At the DFT-PBEsol level, Pb7 Pd5 [I4mm, No. 107] shows a C33 of 103.6 GPa, a C44 of 17.45 GPa, a VRH Poisson's ratio of 0.391, an isotropic aggregate V_P of 3.035 km s⁻¹, a transverse acoustic velocity v_T in polycrystalline form of 1.285 km s⁻¹ and a Θ_D (elastic) of 152.9 K.
At the DFT-PBEsol level, magnesium gallium selenide [P-42m, No. 111] shows a C33 of 50.48 GPa, a C44 of 21.88 GPa, a VRH Poisson's ratio of 0.293, an isotropic aggregate V_P of 3.808 km s⁻¹, a transverse acoustic velocity v_T in polycrystalline form of 2.059 km s⁻¹ and a Θ_D (elastic) of 234.5 K.
According to DFT-PBEsol, Cs1 K1 Rb2 S2 [P-4m2, No. 115] has a C33 of 30.96 GPa, a C44 of 5.99 GPa, a largest normal-mode wavenumber at the simulation cell's Brillouin-zone center of 178.6 cm-1, a ΔH_mix relative to Rb3KS2 (P-4m2) and Cs3KS2 (P-4m2) of 2.029 meV/atom, a VRH Poisson's ratio of 0.314 and an isotropic aggregate V_P of 3.045 km s⁻¹.
At the DFT-HSE06 level, Cu1 In1 La1 [P63/mmc, No. 194] shows a C33 of 58.94 GPa, a C44 of 24.94 GPa, a VRH Poisson's ratio of 0.300, an isotropic aggregate V_P of 3.614 km s⁻¹, a transverse acoustic velocity v_T in polycrystalline form of 1.931 km s⁻¹ and a Θ_D (elastic) of 219.5 K.
At the DFT-PBEsol level, As2 Be1 K2 Rb2 [R-3m, No. 166] shows a C33 of 39.88 GPa, a C44 of 3.03 GPa, a VRH Poisson's ratio of 0.327, an isotropic aggregate V_P of 3.019 km s⁻¹, a transverse acoustic velocity v_T in polycrystalline form of 1.531 km s⁻¹ and a Θ_D (elastic) of 155.4 K.
At the DFT-PBEsol level, As1 Li2 Na1 [R3m, No. 160] shows a C33 of 33.75 GPa, a C44 of 7.69 GPa, a VRH Poisson's ratio of 0.202, an isotropic aggregate V_P of 4.497 km s⁻¹, a transverse acoustic velocity v_T in polycrystalline form of 2.748 km s⁻¹ and a Θ_D (elastic) of 329.4 K.
According to DFT-PBEsol, C4 Ge1 Si3 Sn2 [R3m, No. 160] has a C33 of 329.4 GPa, a C44 of 72.07 GPa, a VRH Poisson's ratio of 0.257, an estimated Vickers hardness (empirical correlation) of 12.10 GPa, an isotropic aggregate V_P of 6.924 km s⁻¹ and a transverse acoustic velocity v_T in polycrystalline form of 3.960 km s⁻¹.
According to DFT-PBEsol, Al1 Hg2 In3 Y6 [I4mm, No. 107] has a C33 of 82.57 GPa, a C44 of 51.01 GPa, a VRH Poisson's ratio of 0.314, an isotropic aggregate V_P of 3.838 km s⁻¹, a transverse acoustic velocity v_T in polycrystalline form of 1.998 km s⁻¹ and a Θ_D (elastic) of 228.2 K.
According to HSE06+D3(BJ), Nb4 S5 Se3 [P3m1, No. 156] has a C33 of 72.91 GPa, a C44 of 8.17 GPa and a VRH Poisson's ratio of 0.302.
At the DFT-PBEsol level, Au1 Si2 Sr1 Zn1 [I-4m2, No. 119] shows a C33 of 167.6 GPa, a C44 of 60.10 GPa, a free-carrier plasma energy averaged over all directions of 4.869 eV, an intraband plasma frequency ω_p (E ∥ ab) of 5.165 eV, a bare c-axis plasma frequency ω_p,c of 4.217 eV and a ρ × λ (directional average) of 18.59 10⁻¹⁶ Ω m².
At the DFT-PBEsol level, Hf1 Mg1 O6 Sc2 [R3, No. 146] shows a C33 of 245.8 GPa, a C44 of 80.16 GPa, a VRH Poisson's ratio of 0.297, an isotropic aggregate V_P of 7.032 km s⁻¹, a transverse acoustic velocity v_T in polycrystalline form of 3.781 km s⁻¹ and a Θ_D (elastic) of 557.3 K.
At the DFT-HSE06 level, Hf1 Mg3 Y2 [P4/mmm, No. 123] shows a C33 of 70.49 GPa, a C44 of 62.07 GPa and a VRH Poisson's ratio of 0.227.
According to DFT-PBEsol, Cd1 In1 P1 S1 [R3m, No. 160] has a C33 of 110.4 GPa, a C44 of 21.27 GPa, a VRH Poisson's ratio of 0.326, an isotropic aggregate V_P of 4.497 km s⁻¹, a transverse acoustic velocity v_T in polycrystalline form of 2.283 km s⁻¹ and a Θ_D (elastic) of 260.1 K.
According to DFT-PBEsol, VTiRh6 [P4/mmm] has a C33 of 427.0 GPa, a C44 of 210.2 GPa, a VRH Poisson's ratio of 0.250, an isotropic aggregate V_P of 6.683 km s⁻¹, a transverse acoustic velocity v_T in polycrystalline form of 3.857 km s⁻¹ and a Θ_D (elastic) of 535.8 K.
At the DFT-PBEsol level, Cd1 Ni1 Si2 Y1 [I-4m2, No. 119] shows a C33 of 212.2 GPa, a C44 of 70.22 GPa, a VRH Poisson's ratio of 0.276, an isotropic aggregate V_P of 5.643 km s⁻¹, a transverse acoustic velocity v_T in polycrystalline form of 3.138 km s⁻¹ and a Θ_D (elastic) of 406.3 K.
At the DFT-PBEsol level, CaMoB4 [P6/mmm] shows a C33 of 369.8 GPa, a C44 of 176.9 GPa, a free-carrier plasma energy averaged over all directions of 4.584 eV, an intraband plasma frequency ω_p (E ∥ ab) of 5.299 eV, a bare c-axis plasma frequency ω_p,c of 2.626 eV and a ρ × λ (directional average) of 14.90 10⁻¹⁶ Ω m².